## mercury tungstate (HgWO4) (space group #15), (111) facet, outermost layer O, subsurface O and O, from the bulk band edges
DFT-r2SCAN results
E_vac − E_VBM: 7.64 eV

## Na4P4O8N4H4·2H2O (space group #15), (100) facet, outermost layer a half-occupied layer of Na2H2, subsurface O, from the bulk band edges
DFT-HSE06 results
E_vac − E_VBM: 6.69 eV

## lanthanum iron borate (LaFe3(BO3)4) (space group #155), (01-12) facet, outermost layer a half-occupied layer of O, subsurface FeB, a half-occupied layer of O and O, from the bulk band edges
DFT-HSE06 results
E_vac − E_VBM: 7.33 eV

## Lu2BaO4 (space group #62), (001) facet, outermost layer O, subsurface BaO, from the bulk band edges
DFT-HSE06 results
E_vac − E_VBM: 5.64 eV

## calcium molybdate (CaMoO4) (space group #141), (100) facet, outermost layer O, subsurface CaMoO2, from the bulk band edges
DFT-r2SCAN results
E_vac − E_VBM: 8.15 eV

## C12H8AgN2O4 (space group #14), (010) facet, outermost layer H (out of CH), subsurface N, a half-occupied layer of C, O (out of CO), H, a half-occupied layer of C, C (out of CO), a half-occupied layer of C, C, C (out of CH) and H, from the bulk band edges
r2SCAN+rVV10 results
E_vac − E_VBM: 6.64 eV

## ZnCdGe2As4 (space group #82), (001) facet, outermost layer a half-occupied layer of As, subsurface CdGe, from the bulk band edges
DFT-HSE06 results
E_vac − E_VBM: 5.26 eV

## CaZnFeAs2O10 (space group #2), (112) facet, outermost layer a half-occupied layer of Ca, subsurface O, from the bulk band edges
DFT-HSE06 results
E_vac − E_VBM: 9.04 eV

## Cr2NiCuO8 (space group #12), (110) facet, outermost layer O, subsurface Cr and 3 O, from the bulk band edges
r2SCAN+U results
E_vac − E_VBM: 8.26 eV

## Nb3LaO9 (space group #11), (10-1) facet, outermost layer La, subsurface 2 O, from the bulk band edges
DFT-r2SCAN results
E_vac − E_VBM: 6.10 eV

## GaCuTeS (space group #9), (010) facet, outermost layer Ga, subsurface TeS, from the bulk band edges
DFT-r2SCAN results
E_vac − E_VBM: 4.97 eV

## CsTa(PO4)2 (space group C2/m), (101) surface, ending in O over O and 2 O, from the bulk band edges
DFT-HSE06 results
E_vac − E_VBM: 8.81 eV

## CuFeS2 (space group I-42d), (110) surface, ending in CuFeS2 over CuFeS2, from the bulk band edges
DFT-r2SCAN results
E_vac − E_VBM: 6.05 eV

## Sb2S3 (space group C2/m), (100) surface, ending in S over SbS, from the bulk band edges
r2SCAN+rVV10 results
E_vac − E_VBM: 5.50 eV

## ilmenite-type manganese metastannate, (10-14) facet, outermost layer O, subsurface 2 O, from the bulk band edges
r2SCAN+U results
E_vac − E_VBM: 6.28 eV

## bismuth(III) carbonate (Bi2(CO3)3) (space group #199), (111) facet, outermost layer 3 O, subsurface 3 O and 3 O, from the bulk band edges
DFT-r2SCAN results
E_vac − E_VBM: 7.53 eV